First-principles data

HSE06+D3(BJ) predicts that SNF in P-42_1c, tetragonal (at 2 GPa) (remark: without LO-TO splitting) has a top zone-centre optical mode of 1217 cm^-1.

r2SCAN+D4 predicts that NaLi2AgI4 in I-42m (remark: without LO-TO splitting) has a top zone-centre optical mode of 287 cm^-1.

optB88-vdW predicts that MgRhAgGa in F-43m, cubic (remark: without LO-TO splitting) has a top zone-centre optical mode of 279 cm^-1.

PET-OMat-S (machine-learned potential) gives CdSiBi2 in I-42d, tetragonal (under uniaxial strain of -2% in the [100] direction) (remark: without LO-TO splitting) a top zone-centre optical mode of 281 cm^-1.